DFT results

lithium orthotantalate in I-42m, #121 | DFT (r2SCAN) | static relative permittivity: 5.9